LDA predicts that Li4Mg2Ag8ZnCd (P2/m, No. 10) (remark: doubtful: it includes the strain energy of another functional's geometry) has an energy of mixing from Li2MgAg4Cd and Li2MgAg4Zn in the R-3m structure of -0.058 meV/atom.